Simulation summary

CrCsK2O4 in No. 121 | r²SCAN+U | oxygen 2p occupation number per atom: 5.0 | occupied O 2p band centre relative to the VBM: -3.79 eV
CaHfO6Tl2 in No. 146 | r2SCAN meta-GGA | oxygen 2p occupation number per atom: 5.0 | occupied O 2p band centre relative to the VBM: -1.63 eV
F16H4Sb2Zn in No. 2 | r²SCAN+rVV10 | hydrogen 1s occupation number per atom: 0.3 | occupied H 1s band centre relative to the VBM: -5.73 eV | fluorine 2p occupation number per atom: 5.6 | occupied F 2p band centre relative to the VBM: -1.87 eV
Mg2MnNbN4 in P2/m | r2SCAN meta-GGA | manganese 3d occupation number per atom: 5.1 | barycentre of the filled part of the Mn 3d band referenced to the Fermi energy: -3.96 eV | niobium 4d occupation number per atom: 3.0 | barycentre of the filled part of the Nb 4d band referenced to the Fermi energy: -5.16 eV | nitrogen 2p occupation number per atom: 4.5 | barycentre of the filled part of the N 2p band referenced to the Fermi energy: -4.25 eV
Nb6VW2 in C2/m | r2SCAN meta-GGA | niobium 4d occupation number per atom: 4.3 | barycentre of the filled part of the Nb 4d band referenced to the Fermi energy: -1.83 eV | vanadium 3d occupation number per atom: 3.8 | barycentre of the filled part of the V 3d band referenced to the Fermi energy: -1.34 eV | tungsten 5d occupation number per atom: 5.0 | barycentre of the filled part of the W 5d band referenced to the Fermi energy: -1.94 eV
Cu2Si in I41/amd | r2SCAN meta-GGA | copper 3d occupation number per atom: 9.7 | barycentre of the filled part of the Cu 3d band referenced to the Fermi energy: -3.97 eV | silicon 3p occupation number per atom: 3.2 | barycentre of the filled part of the Si 3p band referenced to the Fermi energy: -4.96 eV
Pd2Sn2TaY in No. 31 | r2SCAN meta-GGA | tin 5s occupation number per atom: 1.4 | occupied Sn 5s band centre relative to the VBM: -7.64 eV | tin 5p occupation number per atom: 3.0 | occupied Sn 5p band centre relative to the VBM: -2.53 eV
C30H34 in No. 2 | r²SCAN+rVV10 | carbon 2p occupation number per atom: 3.1 | occupied C 2p band centre relative to the VBM: -5.87 eV | hydrogen 1s occupation number per atom: 0.7 | occupied H 1s band centre relative to the VBM: -5.81 eV
O5SiTiZn in No. 9 | r2SCAN meta-GGA | zinc 3d occupation number per atom: 9.9 | occupied Zn 3d band centre relative to the VBM: -4.29 eV | titanium 3d occupation number per atom: 1.9 | occupied Ti 3d band centre relative to the VBM: -3.26 eV | silicon 3p occupation number per atom: 0.9 | occupied Si 3p band centre relative to the VBM: -4.13 eV
cupric phosphate in No. 14 | r²SCAN+U | copper 3d occupation number per atom: 9.2 | occupied Cu 3d band centre relative to the VBM: -3.21 eV | phosphorus 3p occupation number per atom: 1.1 | occupied P 3p band centre relative to the VBM: -5.37 eV | oxygen 2p occupation number per atom: 5.1 | occupied O 2p band centre relative to the VBM: -3.21 eV
La2N6SrTa2 in No. 139 | r2SCAN meta-GGA | nitrogen 2p occupation number per atom: 4.1 | occupied N 2p band centre relative to the VBM: -2.94 eV
Ca2CuLa2O12Ti3 in No. 123 | r²SCAN+U | lanthanum 5d occupation number per atom: 1.1 | occupied La 5d band centre relative to the VBM: -4.25 eV | lanthanum 4f occupation number per atom: 0.2 | occupied La 4f band centre relative to the VBM: -3.20 eV | copper 3d occupation number per atom: 9.2 | occupied Cu 3d band centre relative to the VBM: -3.49 eV
HfTi4Zn in P4/mmm | r2SCAN meta-GGA | hafnium 5d occupation number per atom: 3.3 | barycentre of the filled part of the Hf 5d band referenced to the Fermi energy: -1.51 eV | titanium 3d occupation number per atom: 2.9 | barycentre of the filled part of the Ti 3d band referenced to the Fermi energy: -1.28 eV | zinc 3d occupation number per atom: 9.9 | barycentre of the filled part of the Zn 3d band referenced to the Fermi energy: -7.30 eV
NH4SbF6 in C2/c | r²SCAN+rVV10 | antimony 5p occupation number per atom: 0.8 | occupied Sb 5p band centre relative to the VBM: -3.29 eV | fluorine 2p occupation number per atom: 5.6 | occupied F 2p band centre relative to the VBM: -1.21 eV
PtSc2Sn in No. 11 | r2SCAN meta-GGA | tin 5p occupation number per atom: 3.4 | barycentre of the filled part of the Sn 5p band referenced to the Fermi energy: -2.75 eV
Ge3InNi4Sr2 in No. 115 | r2SCAN meta-GGA | germanium 4s occupation number per atom: 1.6 | barycentre of the filled part of the Ge 4s band referenced to the Fermi energy: -8.78 eV | germanium 4p occupation number per atom: 3.3 | barycentre of the filled part of the Ge 4p band referenced to the Fermi energy: -3.00 eV
La3MgZn in No. 63 | r2SCAN meta-GGA | lanthanum 5d occupation number per atom: 2.6 | barycentre of the filled part of the La 5d band referenced to the Fermi energy: -1.13 eV | lanthanum 4f occupation number per atom: 0.1 | barycentre of the filled part of the La 4f band referenced to the Fermi energy: -0.69 eV | zinc 3d occupation number per atom: 10 | barycentre of the filled part of the Zn 3d band referenced to the Fermi energy: -6.97 eV
BrNPu in No. 129 | r²SCAN+rVV10 | bromine 4p occupation number per atom: 5.2 | occupied Br 4p band centre relative to the VBM: -3.62 eV
MnNi2O6Sn in No. 146 | r²SCAN+U | tin 5p occupation number per atom: 0.9 | occupied Sn 5p band centre relative to the VBM: -4.92 eV | oxygen 2p occupation number per atom: 5.1 | occupied O 2p band centre relative to the VBM: -3.25 eV
Ag2C2O6Rb in No. 2 | r2SCAN meta-GGA | rubidium 4p occupation number per atom: 6.0 | barycentre of the filled part of the Rb 4p band referenced to the Fermi energy: -10.02 eV | silver 4d occupation number per atom: 9.7 | barycentre of the filled part of the Ag 4d band referenced to the Fermi energy: -2.52 eV | carbon 2p occupation number per atom: 1.4 | barycentre of the filled part of the C 2p band referenced to the Fermi energy: -6.88 eV
AuCIrY2 in No. 123 | r2SCAN meta-GGA | yttrium 4d occupation number per atom: 2.0 | barycentre of the filled part of the Y 4d band referenced to the Fermi energy: -2.98 eV | iridium 5d occupation number per atom: 7.6 | barycentre of the filled part of the Ir 5d band referenced to the Fermi energy: -3.32 eV | gold 5d occupation number per atom: 9.6 | barycentre of the filled part of the Au 5d band referenced to the Fermi energy: -4.80 eV
AgCu2SnTe4 in No. 121 | r²SCAN+rVV10 | silver 4d occupation number per atom: 9.8 | barycentre of the filled part of the Ag 4d band referenced to the Fermi energy: -4.19 eV | copper 3d occupation number per atom: 9.8 | barycentre of the filled part of the Cu 3d band referenced to the Fermi energy: -2.42 eV | tin 5s occupation number per atom: 1.4 | barycentre of the filled part of the Sn 5s band referenced to the Fermi energy: -7.93 eV
Ba20Ga5Rh7O44 in Pm | r2SCAN meta-GGA | rhodium 4d occupation number per atom: 6.8 | barycentre of the filled part of the Rh 4d band referenced to the Fermi energy: -4.17 eV | oxygen 2p occupation number per atom: 5.1 | barycentre of the filled part of the O 2p band referenced to the Fermi energy: -2.74 eV
Zr4InC2Se in P-6m2 | r2SCAN meta-GGA | carbon 2p occupation number per atom: 3.3 | barycentre of the filled part of the C 2p band referenced to the Fermi energy: -3.33 eV | selenium 4p occupation number per atom: 4.6 | barycentre of the filled part of the Se 4p band referenced to the Fermi energy: -4.62 eV
YScPd14 in P4/mmm | r2SCAN meta-GGA | yttrium 4d occupation number per atom: 2.0 | barycentre of the filled part of the Y 4d band referenced to the Fermi energy: -2.99 eV | scandium 3d occupation number per atom: 1.6 | barycentre of the filled part of the Sc 3d band referenced to the Fermi energy: -2.61 eV | palladium 4d occupation number per atom: 9.3 | barycentre of the filled part of the Pd 4d band referenced to the Fermi energy: -2.51 eV
La2Pd5Sb3 in No. 36 | r2SCAN meta-GGA | antimony 5s occupation number per atom: 1.5 | barycentre of the filled part of the Sb 5s band referenced to the Fermi energy: -9.98 eV | antimony 5p occupation number per atom: 3.5 | barycentre of the filled part of the Sb 5p band referenced to the Fermi energy: -3.34 eV
Ba2Fe4O11Sm2 in No. 65 | r²SCAN+U | barium 5p occupation number per atom: 5.9 | occupied Ba 5p band centre relative to the VBM: -11.38 eV | samarium 5d occupation number per atom: 1.2 | occupied Sm 5d band centre relative to the VBM: -3.06 eV | iron 3d occupation number per atom: 5.7 | occupied Fe 3d band centre relative to the VBM: -5.51 eV
Ir2TiZn in No. 225 | r2SCAN meta-GGA | titanium 3d occupation number per atom: 2.9 | barycentre of the filled part of the Ti 3d band referenced to the Fermi energy: -3.49 eV | iridium 5d occupation number per atom: 8.1 | barycentre of the filled part of the Ir 5d band referenced to the Fermi energy: -3.70 eV | zinc 3d occupation number per atom: 10 | barycentre of the filled part of the Zn 3d band referenced to the Fermi energy: -7.74 eV
BrFPu in No. 129 | r²SCAN+U | fluorine 2p occupation number per atom: 5.5 | barycentre of the filled part of the F 2p band referenced to the Fermi energy: -7.94 eV
CaLa3Pt8 in R3m | r2SCAN meta-GGA | lanthanum 5d occupation number per atom: 2.2 | barycentre of the filled part of the La 5d band referenced to the Fermi energy: -3.26 eV | lanthanum 4f occupation number per atom: 0.2 | barycentre of the filled part of the La 4f band referenced to the Fermi energy: -2.53 eV | platinum 5d occupation number per atom: 8.9 | barycentre of the filled part of the Pt 5d band referenced to the Fermi energy: -3.44 eV
AgB6Ba7O18 in No. 2 | r2SCAN meta-GGA | silver 4d occupation number per atom: 9.2 | occupied Ag 4d band centre relative to the VBM: -4.08 eV | barium 5p occupation number per atom: 5.9 | occupied Ba 5p band centre relative to the VBM: -10.61 eV | boron 2p occupation number per atom: 1.1 | occupied B 2p band centre relative to the VBM: -4.00 eV
Po3Rb2U in No. 12 | r²SCAN+rVV10 | polonium 6p occupation number per atom: 4.6 | occupied Po 6p band centre relative to the VBM: -1.58 eV